First-principles data

- C8H17N5O5Zn (space group C2, monoclinic): r2SCAN+rVV10 nearest-neighbour bond length d(O–H) 0.98 Å, nearest-neighbour bond length d(C–H) 1.09 Å, nearest-neighbour bond length d(C–O) 1.24 Å, NN N–N separation 1.30 Å, nearest-neighbour bond length d(C–N) 1.33 Å, nearest-neighbour bond length d(Zn–O) 1.97 Å
- Fr3BrF2 (space group Immm): r2SCAN+rVV10 nearest-neighbour bond length d(Fr–F) 2.92 Å, nearest-neighbour bond length d(Fr–Br) 3.81 Å
- MgAgAl (space group Imma): DFT (r2SCAN) nearest-neighbour bond length d(Ag–Al) 2.66 Å, nearest-neighbour bond length d(Mg–Al) 3.08 Å
- La3ZnSn2 (space group Pnma, orthorhombic): DFT (r2SCAN) nearest-neighbour bond length d(Zn–Sn) 2.79 Å, nearest-neighbour bond length d(La–Zn) 3.07 Å, nearest-neighbour bond length d(La–Sn) 3.31 Å
- Ca2PtAl4Ge2 (space group I4/mmm, tetragonal): DFT (r2SCAN) nearest-neighbour bond length d(Pt–Al) 2.53 Å, nearest-neighbour bond length d(Al–Ge) 2.73 Å, nearest-neighbour bond length d(Ca–Ge) 3.07 Å
- SrAgZn (space group P-6m2, hexagonal): DFT (r2SCAN) nearest-neighbour bond length d(Ag–Zn) 2.65 Å, nearest-neighbour bond length d(Sr–Ag) 3.40 Å
- Cd(O2)Cl2 (space group C2/m, monoclinic): r2SCAN+rVV10 NN O–O separation 1.21 Å, nearest-neighbour bond length d(Cd–Cl) 2.64 Å
- C11H14N2OS (space group P-1, triclinic): r2SCAN+rVV10 nearest-neighbour bond length d(H–N) 1.02 Å, nearest-neighbour bond length d(C–H) 1.08 Å, nearest-neighbour bond length d(C–O) 1.22 Å, nearest-neighbour bond length d(C–N) 1.33 Å, NN C–C separation 1.39 Å, nearest-neighbour bond length d(C–S) 1.68 Å
- In2SnSbTe4 (space group P2/m, monoclinic): r2SCAN+rVV10 nearest-neighbour bond length d(Sb–Te) 3.11 Å, nearest-neighbour bond length d(In–Te) 3.13 Å, nearest-neighbour bond length d(Sn–Te) 3.13 Å
- BiOAt (space group P4/nmm, tetragonal): r2SCAN+rVV10 nearest-neighbour bond length d(Bi–O) 2.35 Å, nearest-neighbour bond length d(Bi–At) 3.45 Å
- ZrRuGa (space group P-62m, hexagonal): DFT (r2SCAN) nearest-neighbour bond length d(Ru–Ga) 2.58 Å, nearest-neighbour bond length d(Zr–Ru) 2.78 Å
- GdNiB5O10 (space group P21/c, monoclinic): r2SCAN+U nearest-neighbour bond length d(B–O) 1.34 Å, nearest-neighbour bond length d(Ni–O) 2.03 Å, nearest-neighbour bond length d(Gd–O) 2.27 Å